{"compound": "MgSn3Cd2O6", "space_group": "P4mm", "system": "at 3 GPa", "method": "HSE06@PBE", "calculated band gap E_g [eV]": 0.65}
{"compound": "Sc₂TiSiO₇", "space_group": "No. 8", "system": "-0.5% [100] uniaxial strain", "method": "MACE-MPA-0 (machine-learned potential)", "mean atomic volume [Å³ per atom]": 12.6}